With DFT-r2SCAN, we obtain for MgPd6Sn [P4/mmm] an incompressibility of 155 GPa. Calculations on Pd3Au2Sn [Cmmm] with DFT-r2SCAN yield a Bader partial charge averaged over Pd sites of -0.15 e, a Bader partial charge averaged over Au sites of -0.22 e and a Bader partial charge averaged over Sn sites of 0.89 e. With DFT-HSE06, we obtain for Fe3O6Rb5 [I-42d] a computed min. direct gap of 3.38 eV. Calculations on tetragonal La-1111 with DFT-r2SCAN yield a Vzz(La) of 5.68 ×10²¹ V/m², an asymmetry parameter of the electric field gradient at La of 0.30, a size of the La NMR quadrupolar coupling CQ of 28.3 MHz, a frequency of the uppermost La NQR line of 6.01 MHz, a Vzz(Fe) of 1.97 ×10²¹ V/m² and an asymmetry parameter of the electric field gradient at Fe of 0.77. Calculations on F10SrZr2 [C2/c] with DFT-r2SCAN yield a dE_g/dP of 62.1 meV/GPa, a computed bandgap volume deformation potential αV of -2.58 eV, a computed slope of the minimum direct gap vs. ln(V/V0) of -2.62 eV and a bulk modulus −V(∂P/∂V) of 41.6 GPa. Calculations on Mg3Ru2Y2 [C2/m] with DFT-r2SCAN yield a 4d-projected electron count per Y site in the occupied bands of 2.1, an occupied Y 4d band centre relative to EF of -1.88 eV, a 4d-projected electron count per Ru site in the occupied bands of 7.7 and an occupied Ru 4d band centre relative to EF of -1.98 eV. Calculations on Ca2NiO6Ta [P21/m] with r2SCAN+U yield a C44 of 96.4 GPa, a C55 of 25.3 GPa, a C66 of 85.2 GPa, a C15 of 0.7 GPa, a C25 of -8.9 GPa and a C35 of 17.0 GPa. Calculations on Co3Ga16Gd4 [P4/mmm] with DFT-r2SCAN yield a shortest Co–Ga distance of 2.38 Å, a nearest-neighbour spacing d(Ga–Ga) of 2.52 Å and a shortest Gd–Ga distance of 2.99 Å.